When Ag2CdSnTe2SSe [P1, #1] is calculated with LDA (remark: doubtful: it includes the strain energy of another functional's geometry), the enthalpy of mixing ΔH_mix from the Cm end members Ag2CdSnS3Se and Ag2CdSnTe3Se is 5.935 meV per atom.